Simulation summary

the reaction AlH3(N(CH3)3)* → AlH3* + N(CH3)3* on Al-terminated Al3Ti(110) precovered with 15.0 F per nm², 1.4 nm² cell by harmonic transition-state theory on r2SCAN+rVV10//rev-vdW-DF2 (remark: the same calculation in rev-vdW-DF2 missed its lab check on clean surfaces' barriers; the surface itself rearranges; the layer rearranges into a lower form than its reference; an adsorbed state may be short-lived; it may split as it lands; counts from the reactant's rearranged layer; may include a further rebuilding of the surface; may be too fast, as any rise to the separated fragments isn't counted) → 200 °C forward rate constant, log10(k/s⁻¹) -3.3, 300 °C forward rate constant, log10(k/s⁻¹) -0.5, 400 °C forward rate constant, log10(k/s⁻¹) 1.4
F-43m InSb containing 2.3×10²⁰ cm⁻³ of Te_Sb defects (1.56% of Sb sites), ordered doping with neutral centers, lattice parameters constrained to undoped r2SCAN+rVV10 values, excluding spin-orbit coupling by TASK on r2SCAN geometries (remark: not checked against measurements) → energy shift of the top of the valence band on doping, with the cores of the host atoms lined up -0.031 eV, spectral weight P_Km(k) of the valence band edge state 99 %, VBM weight on Te 0.6 %, ΔE_C on doping (host-core aligned) -0.039 eV, remaining spectral weight at the bottom of the conduction band 99 %, projection of the CBM state onto Te 0.7 %